Computed values

At the DFT (PBE) level, ordered Hf0.5Zr0.5O2(110) surface (space group I41/a, no. 88) (film thickness 3.6 Å) shows an electron affinity (EA) of 2.50 eV. At the PET-MAD-S 1.6 (machine-learned potential) level, a Cd dopant on a Li site (Cd(Li)) in CuLiO (space group I4/mmm, no. 139) (1 in every 12 substituted) shows a substitution energy E_sub of 2.70 eV. According to HSE06 hybrid DFT, a neutral Cu vacancy in Cu2FeGeS4 (space group I-42m) (32-atom cell) (remark: not the ground state) has a total spin magnetic moment of the cell of 15 Bohr magnetons and a largest local magnetic moment (spin contribution) of 3.345 Bohr magnetons. At the DFT (PBE) level, beta-germanium(IV) nitride(0001) surface (film thickness 7.8 Å) shows an electron affinity (EA) of 5.22 eV. At the DFT (PBEsol) level, the (100) surface of NiFe (space group C2/m) (16.2 Å film) shows a calculated band gap of 0.00 eV. According to r2SCAN meta-GGA, a neutral H interstitial in K2NiF4 (space group Fmmm) (28-atom cell, from the pure elements) (remark: doubtful: it includes the strain energy of another functional's geometry) has an E_f of 2.82 eV. At the DFT (PBE) level, HgZnSe2 (space group R3m) shows an atomic volume of 27.0 A^3/atom. At the r2SCAN+rVV10 level, a sheet of TaS2 (space group R-3m) (1 layer) shows a density of states within about 0.2 eV of the Fermi energy of 0.491 states/eV per atom. According to DFT (PBE), AlCoNi(110) surface (space group F-43m, no. 216) (film thickness 5.8 Å) has a workfunction of 4.62 eV. At the vdW-DF level, ordered Mg0.5Cd0.5S(11-20) surface (space group R3m, no. 160) (film thickness 4.1 Å) shows an electron affinity (EA) of 3.28 eV. According to rVV10, a Zn dopant on a Sc site (Zn(Sc)) in Ge2Sc2Te5 (space group P-3m1, no. 164) (1 in every 8 substituted) (remark: doubtful) has a substitution energy E_sub of 2.35 eV. At the PET-OMAD-S+D3(BJ) (machine-learned potential) level, a neutral Te vacancy (V(Te)) in trigonal tellurium (space group P3221, no. 154) (27-atom cell, μi = μi(pure element)) (remark: doubtful) shows an E_f of 1.10 eV. Experimentally, Te (P3121) has a vacancy formation energy of 0.8 eV (single crystal, approximate, from quenched-in acceptor concentration attributed to vacancies, quenching). At the DFT-LDA level, K2Ba3Sr3 (space group R3m) shows a density of states within about 0.4 eV of the Fermi energy of 1.414 states/eV per atom. At the SCAN level, hexagonal close-packed titanium(0001) surface (film thickness 9.3 Å) shows a workfunction of 4.60 eV. In experiments on it, the work function is 4.45 eV (hcp, (0001) face). At the DFT (PBEsol) level, the (100) surface of Hf4PtCd (space group C2/m) (5.6 Å film) shows a workfunction of 3.94 eV. According to optB88-vdW, lead selenite (space group P21/m, no. 11) has an E_form of -1.01 eV atom⁻¹. Experimentally, it has a formation enthalpy of -127.3 kcal/mol (298 K).